Simulation summary

Compound  Case  Method  Isotope shift of the harmonic wavenumber (¹³C in place of ¹²C at the defect's C) [cm-1]
zinc-blende SiGe  C in an interstitial position ($\mathrm{C_{i}}$), an ordered alloy, charge 0, C2v symmetry, local vibrational mode: the highest of 3  r2SCAN  -31.7